First-principles data

When a Ti atom (bonded to 5 N at 2.02 to 2.20 Å and 1 F at 2.17 Å; bonded to the added F; in the electrode's outer plane) at F on O's site (2.1 Å into the monoclinic HfO2(010) from the electrode's outer plane) in a stack of monoclinic HfO2(010) between TiN(001) electrodes is calculated with PBEsol ΔSCF on r2SCAN geometries (remark: atoms' shifts narrowly missed their lab check; one small model of the interface; the stack has a lower, rebuilt form; includes a wider rearrangement of the stack; atoms move off their sites), the core-level Ti 2p binding-energy shift (relative to the same atom without the defect) is -0.09 eV, the initial-state part of the Ti 2p shift (relative to the same atom without the defect) is -0.08 eV and the final-state (screening) part of the Ti 2p shift (relative to the same atom without the defect) is -0.01 eV.